Simulation summary

## a 2-atom Mg cluster on bare RuO2(110), lowest form found, unreacted with the surface
r2SCAN+rVV10 results
remark: this method missed its lab check; the slab's magnetism may be an artefact
average adatom–adatom binding energy per atom of the cluster, isolated-adatom reference (positive = attractive): -0.03 eV
E_(N−1) + E1 − EN (adsorbed clusters and isolated adatom): -0.05 eV
energy per atom relative to the bulk metal: -1.69 eV
cohesive energy per atom of the adsorbed cluster, including its bonding to the surface, vs. free atoms (positive = bound): 3.50 eV

## aniline adsorbed on bare α-Al2O3(1-102), intact molecule, surface coverage 0.82 nm^-2
RPBE-D3//r2SCAN+rVV10 results
adsorbate binding energy Eb (more negative = stronger binding): -1.77 eV